DD-PBE0 on HSE06 geometries run on monoclinic HfO2, Sr_{Hf}-C_{O} associate, charge -1, spin 1/2, on the O site with 3 Hf at a mean 2.08 Å, about C1 symmetry, nucleus: Hf with 7 O at 2.05 to 2.21 Å, 3.04 Å from the atom with the most spin (remark: the isotropic part lacks core polarization) finished: isotropic hyperfine coupling constant of ¹⁷⁷Hf = 8.70 MHz, dipolar ¹⁷⁷Hf hyperfine coupling constant T (A∥ = a_iso + 2T) = 0.89 MHz